| formula | case | functional | remark | result |
|---|---|---|---|---|
| a free-standing (101) film of 5 cation layers cut from tetragonal (P42/nmc) Hf0.5Zr0.5O2 | indexed on a 3.6 × 3.6 × 5.2 Å cell, Hf and Zr in alternate planes, with 2 H2O taken up on each face per 45 Å² cell | one-shot HSE06 on r²SCAN+rVV10 orbitals and geometries | not checked against measurements; it may have no barrier to the lower form; sensitive to the arrangement of H; only metastable; the k-mesh can miss a band edge | electron affinity (face with the lower vacuum level) 1.52 eV |
| a free-standing (011) film of 6 cation layers cut from polar orthorhombic (Pca21) ZrO2 | polar axis c, with 3 H2O taken up on each face and 1 × (H⁺ taken off on the positive face and H⁺ added on the negative face) per 38 Å² cell | one-shot HSE06 on r²SCAN+rVV10 orbitals and geometries | not checked against measurements; some molecules are loosely bound and turn easily; sensitive to the arrangement of H; the k-mesh can miss a band edge | electron affinity (polarization's positive face) 1.08 eV; electron affinity (polarization's negative face) 1.86 eV |
| freestanding (001)-oriented rutile GeO₂ (P42/mnm) film 10 cation layers thick | 2×2 cell, with 4 HF taken up on each face per 78 Å² cell | r²SCAN+rVV10 | not checked against measurements; sensitive to the arrangement of H; the k-mesh can miss a band edge | electron affinity (from the bulk band edge, mean of both faces) 5.23 eV |
| substrate-free film of 6 cation layers cut parallel to (100) from crystalline TiO₂ of the α-PbO₂ structure type (Pbcn) | indexed on a 4.5 × 5.5 × 4.9 Å cell, with 1 HF taken up on each face per 27 Å² cell | one-shot HSE06 on r²SCAN+rVV10 orbitals and geometries | not checked against measurements; sensitive to the arrangement of H; one-shot gaps come out too wide in this compound; the k-mesh can miss a band edge | electron affinity (from the bulk band edge, mean of both faces) 4.38 eV |
| slab model of the orthorhombic Pca21 HfO₂ (001) surface (free-standing, 6 cation layers) | polar axis c, 1×2 cell, with 3 × (F⁻ added on the positive face and O replaced by F on the negative face) per 52 Å² cell | one-shot HSE06 on r²SCAN+rVV10 orbitals and geometries | not checked against measurements; it may have no barrier to the lower form; only metastable; the k-mesh can miss a band edge | electron affinity (from the bulk band edge, polarization's negative face) 2.37 eV |